DFT results

* MnBe2P2 [P-4m2]: r2SCAN+rVV10 density 2.97 g/cm³, energy above competing phases 37 meV/atom, cohesive energy 4.04 eV/atom
* Rb2MnBr5 [P4/mmm]: r2SCAN meta-GGA density 3.61 g/cm³, energy above competing phases 11 meV/atom, cohesive energy 2.93 eV/atom
* ReF4 [Cmce]: r2SCAN meta-GGA density 6.71 g/cm³, energy above competing phases 48 meV/atom, cohesive energy 4.36 eV/atom; vs observed: ReF4 (phase not stated): density = 7.49 g/cm³
* LiTlSe2 [P-3m1]: r2SCAN+rVV10 density 6.85 g/cm³, energy above competing phases 89 meV/atom, cohesive energy 2.97 eV/atom
* TiFeCoGa [F-43m]: r2SCAN meta-GGA density 8.09 g/cm³, energy above competing phases 33 meV/atom, cohesive energy 4.58 eV/atom
* Sc2Zr3AgSb3 [P63/mcm]: DFT (PBE) density 7.10 g/cm³, energy above competing phases 59 meV/atom, cohesive energy 4.80 eV/atom, states at Fermi level 0.81 per eV per atom
* Pd2RhSe6 [P-31m]: r2SCAN meta-GGA density 7.17 g/cm³, energy above competing phases 14 meV/atom, cohesive energy 3.58 eV/atom, states at Fermi level 0.23 per eV per atom
* Pb(OH)Cl [P63mc]: r2SCAN+rVV10 density 5.85 g/cm³, energy above competing phases 48 meV/atom, cohesive energy 3.68 eV/atom; vs observed: Pb(OH)Cl (laurionite, Pnma): density = 6.24 g/cm³ (specific gravity)
* SrLaTcN4 [P21]: r2SCAN+rVV10 density 5.28 g/cm³, energy above competing phases -39 meV/atom, cohesive energy 5.58 eV/atom
* double perovskite La2CuIrO6 [P21/c]: r2SCAN meta-GGA density 8.32 g/cm³, energy above competing phases 17 meV/atom, cohesive energy 5.89 eV/atom, states at Fermi level 0.19 per eV per atom
* NbReO6 [C2/m]: r2SCAN meta-GGA density 4.79 g/cm³, energy above competing phases 29 meV/atom, cohesive energy 6.03 eV/atom
* scheelite-type SrMoO4 [I41/a]: r2SCAN meta-GGA density 4.69 g/cm³, energy above competing phases -256 meV/atom, cohesive energy 5.90 eV/atom; vs observed: density = 4.662 g/cm³ (298 K)
* K4MgTe3O12 [R-3m]: r2SCAN meta-GGA density 4.61 g/cm³, energy above competing phases 166 meV/atom, cohesive energy 3.75 eV/atom, states at Fermi level 0.27 per eV per atom
* SrCo3O6 [C2]: r2SCAN+U density 5.03 g/cm³, energy above competing phases -23 meV/atom
* KLi2BN2 [I4/mmm]: DFT (PBE) density 2.13 g/cm³, energy above competing phases -9 meV/atom, cohesive energy 4.20 eV/atom
* LiMnO2 [P21/m]: r2SCAN+U+rVV10 density 4.28 g/cm³, energy above competing phases 16 meV/atom; vs observed: LiMnO2 (orthorhombic, Pmmn): density = 4.2 g/cm³
* K5IO6 [P31m]: r2SCAN meta-GGA density 3.14 g/cm³, cohesive energy 3.16 eV/atom
* MnCr2Se3S [Cm]: r2SCAN meta-GGA density 5.12 g/cm³, energy above competing phases 29 meV/atom, cohesive energy 3.89 eV/atom
* Sr3MnNb2O9 [P321]: r2SCAN+U density 5.42 g/cm³, energy above competing phases -21 meV/atom
* NaBaPO4 [P3m1]: DFT (PBE) density 4.14 g/cm³, energy above competing phases -8 meV/atom, cohesive energy 5.32 eV/atom; vs observed: NaBaPO4 (phase not stated): density = 4.27 g/cm³ (Eu-doped)
* NaLiTe [P-62m]: DFT (PBE) density 3.51 g/cm³, energy above competing phases 26 meV/atom, cohesive energy 2.68 eV/atom
* Hf2OsZn [Fm-3m]: r2SCAN meta-GGA density 14.52 g/cm³, energy above competing phases 65 meV/atom, cohesive energy 6.02 eV/atom, states at Fermi level 0.38 per eV per atom
* NiF [I-4m2]: r2SCAN meta-GGA density 5.91 g/cm³, energy above competing phases 789 meV/atom, cohesive energy 3.67 eV/atom, states at Fermi level 0.33 per eV per atom
* LiMgAuSn [F-43m]: DFT (PBE) density 7.43 g/cm³, cohesive energy 2.66 eV/atom, states at Fermi level 0.20 per eV per atom
* RbNdSe2 [R-3m]: r2SCAN+rVV10 density 4.98 g/cm³, energy above competing phases -159 meV/atom
* CuCrO(AsO4) [C2/c]: r2SCAN meta-GGA density 5.03 g/cm³, cohesive energy 4.57 eV/atom
* KCu4S3 [P4/mmm]: r2SCAN+rVV10 density 4.78 g/cm³, energy above competing phases -1 meV/atom, cohesive energy 3.86 eV/atom, states at Fermi level 0.41 per eV per atom; vs observed: density = 4.565 g/cm³ (tetragonal, X-ray density)
* Zn2(NH2)F3 [C2]: r2SCAN meta-GGA density 3.69 g/cm³, cohesive energy 3.47 eV/atom
* trirutile NiTa2O6: r2SCAN meta-GGA density 8.45 g/cm³, energy above competing phases -31 meV/atom, cohesive energy 6.87 eV/atom
* LaRuP [P4/nmm]: r2SCAN meta-GGA density 6.69 g/cm³, energy above competing phases 104 meV/atom, cohesive energy 5.65 eV/atom, states at Fermi level 0.17 per eV per atom
* Rb2FePdF6 [I4/mmm]: r2SCAN+U density 4.88 g/cm³, energy above competing phases 84 meV/atom
* NaOH·3H2O [Cm]: r2SCAN+rVV10 density 1.72 g/cm³, energy above competing phases 41 meV/atom, cohesive energy 3.56 eV/atom